Computed values

HISS gives tetragonal AuAlSnSe4 (space group I-4) (remark: without LO-TO splitting) a top zone-centre optical mode of 372 cm^-1.
PET-OMat-S (machine-learned potential) gives rhombohedral Ca2AuP (space group R3m) (remark: without LO-TO splitting) a top zone-centre optical mode of 248 cm^-1.
PBEsol predicts that cubic ScTaMoIr (space group F-43m) (remark: without LO-TO splitting) has a top zone-centre optical mode of 273 cm^-1.
PET-OMat-S (machine-learned potential) gives monoclinic PdCo6 (space group C2/m) (remark: without LO-TO splitting) a top zone-centre optical mode of 249 cm^-1.
SevenNet-0+D3(BJ) (machine-learned potential) predicts that rhombohedral Ca3Ga2O6 (space group R-3c) (remark: without LO-TO splitting) has a top zone-centre optical mode of 711 cm^-1.
PBEsol predicts that cubic UPtCu4 (space group F-43m) (remark: without LO-TO splitting) has a top zone-centre optical mode of 328 cm^-1.
PET-OMAD-S+D3(BJ) (machine-learned potential) gives Cd6HgSe7 (space group R3m) (remark: without LO-TO splitting) a top zone-centre optical mode of 202 cm^-1.
PET-OMat-S (machine-learned potential) predicts that monoclinic PdAuAg2Sn6 (space group P2) (remark: doubtful: it relaxed to a cell whose proportions differ from the given one's by over 8%; without LO-TO splitting) has a top zone-centre optical mode of 160 cm^-1.
WC predicts that cubic MoTlCl6 (space group Fm-3m) (remark: without LO-TO splitting) has a top zone-centre optical mode of 366 cm^-1.
SevenNet-0 (machine-learned potential) predicts that orthorhombic TiVPt14 (space group Imm2) (remark: without LO-TO splitting) has a top zone-centre optical mode of 159 cm^-1.
MACE-MPA-0 (machine-learned potential) gives cubic TiTaFeCo (space group F-43m) (remark: without LO-TO splitting) a top zone-centre optical mode of 234 cm^-1.
SOGGA11 predicts that cubic LiSrHfNbO6 (space group F-43m) (remark: without LO-TO splitting) has a top zone-centre optical mode of 892 cm^-1.